r2SCAN+rVV10 predicts that orthorhombic NiAu2Zn (space group #47) has a heat of formation of -0.07 eV atom⁻¹.

GGA-PBEsol gives tetragonal K4H3F (space group #139) (at p = 1.5 GPa) a static dielectric constant of 6.6.

HSE predicts that rhombohedral BaRh2As (space group #166) (lattice parameters set to BaRh2Sb values) has a theoretical energy band gap of 0.00 eV.

HSE predicts that orthorhombic NbTi3N4 (space group #47) (remark: doubtful: it includes the strain energy of another functional's geometry) has a heat of formation of -1.64 eV atom⁻¹.